Q: What does r²SCAN give for HfNbFe (Imma)?
A: The lowest optical phonon at the zone centre (negative if imaginary) is 54.67 cm⁻¹.

Task: estimate the PET-OMat-S (machine-learned potential) result for SrInSn (P63mc) (in the unit cell of SrHgSn).
Answer: lowest optical phonon at the zone centre (negative if imaginary) 37.83 cm⁻¹

Q: What does PBEsol+U give for AgZnPO4 (I-4)?
A: The lowest optical phonon at the zone centre (negative if imaginary) is 70.82 cm⁻¹, the mean electronic relative permittivity is 3.154, the long-wavelength refractive index (mean over directions) is 1.776 and the birefringence (extraordinary less ordinary index) is -0.011.

Q: What does DFT-LDA give for Rb2AgInF6 (Fm-3m)?
A: The lowest optical phonon at the zone centre (negative if imaginary) is -79.13 cm⁻¹.

Q: What does HSE give for BaCoIn3 (Pm-3m)?
A: The lowest optical phonon at the zone centre (negative if imaginary) is 72.39 cm⁻¹.

Q: What does GGA-PBEsol give for Cu2Al2SeSTe2 (C2)?
A: The lowest optical phonon at the zone centre (negative if imaginary) is 57.02 cm⁻¹.

Q: What does HSE give for Ga2Al3P2Sb3 (R3m) (P = 6 GPa)?
A: The lowest optical phonon at the zone centre (negative if imaginary) is 36.06 cm⁻¹.

Q: What does PET-OMat-S (machine-learned potential) give for Mn3Fe5 (R32)?
A: The lowest optical phonon at the zone centre (negative if imaginary) is 142.7 cm⁻¹.